At the HSE06+D3 level, lead hafnium oxide (Pb<sub>2</sub>HfO<sub>6</sub>) in No. 60 shows a calculated direct band gap of 2.36 eV, a density of 9.93 g/cc and an energy relative to competing phases of 20 meV atom⁻¹.
According to HSE06, cubic K2SnBr6 in Fm-3m has a calculated direct band gap of 2.26 eV.
According to HSE06, yttrium gallium bromide (YGa<sub>3</sub>Br<sub>6</sub>) in No. 146 has a calculated direct band gap of 3.89 eV.
According to HSE06, bismuth copper selenium oxide in No. 129 has a calculated direct band gap of 1.32 eV.
At the HSE06 level, gallium mononitride shows a calculated direct band gap of 3.21 eV, a density of 6.11 g/cc and an energy relative to competing phases of -554 meV atom⁻¹. Measurements on it find a band gap of 3.4 eV (hexagonal) and a density of 6.095 g/cm³.
At the r2SCAN+rVV10 level, lithium magnesium chloride (LiMgCl<sub>3</sub>) in No. 156 shows a calculated direct band gap of 5.17 eV.
According to HSE06, Cs<sub>2</sub>BaKrO<sub>2</sub> in No. 166 has a calculated direct band gap of 1.87 eV.
According to r2SCAN, PbAs<sub>2</sub>O<sub>6</sub> in No. 193 has a calculated direct band gap of 3.45 eV.
According to HSE06, bismuthyl nitrate in No. 54 has a calculated direct band gap of 4.13 eV.
According to HSE06+D3, rhombohedral sodium azide has a calculated direct band gap of 5.89 eV, a density of 1.91 g/cc and an energy relative to competing phases of -42 meV atom⁻¹. In experiments on NaN3 (R-3m), the density is 1.846 g/cm³ (F5_1, trigonal).
At the HSE06 level, cubic lead(II) zirconate in No. 221 shows a calculated direct band gap of 3.48 eV.
At the HSE06 level, lanthanum bismuth chloride (LaBiCl<sub>6</sub>) in No. 174 shows a calculated direct band gap of 4.40 eV.